Calculated properties

atomic F adsorbed on Co(0001), with a full layer of H in fcc hollows, coverage 1.19 per nm², reacted: HF (with H from the surface, unbound) by r2SCAN+rVV10 (remark: not checked against measurements; other products may be lower) -> energy of reactive adsorption from the gas phase, negative for exothermic adsorption -3.60 eV
bare W(110), reaction Mo(cht)(CO)3 → C10H7MoO3* + H* (by C-H scission; Mo(cht)(CO)3 = tricarbonyl(cycloheptatriene)molybdenum) at a full inhibitor layer of bis(dimethylamino)dimethylsilane (bound by SiMe2(NMe2)2 → SiC4H12N* + C2H6N*; 1.3 per nm²), 1.48 nm² cell, gas at 10 Pa by transition-state theory on r2SCAN+rVV10 (remark: not checked against measurements; from a constrained structure, not a true saddle; the inhibitors move aside, over an unknown barrier; the top may be a constrained point on the way into the layer; with estimated vibrations) -> log10 of the net rate per site in s⁻¹ at 150 °C, ignoring competing reactions -12.2, log10 of the net rate per site in s⁻¹ at 250 °C, ignoring competing reactions -10.9, log10 of the net rate per site in s⁻¹ at 350 °C, ignoring competing reactions -9.9
4H-carborundum, Sc at the Si position (Sc_Si), 4H structure, k site of the Si sublattice, defect charge -1, 1e20 defects per cm³, phonon-carrier scattering excluded, isotropic average by PBEsol (partly with r2SCAN force constants) + T-matrix and Boltzmann transport (remark: the same calculation in r2SCAN missed its lab check on dopants that give free carriers; the defect's scattering is probably a little low; from a small supercell, whose images affect the defect strongly) -> reduction in lattice thermal conductivity at 300 K 53 %, increase in inverse thermal conductivity at 300 K 2.6 m K/kW
gaseous Ti(tBu)Cl3⁻, doublet, anion of: (tert-butyl)trichlorotitanium by ωB97X-D3(BJ) -> θ_max(Cl–Ti–Cl) 115 degrees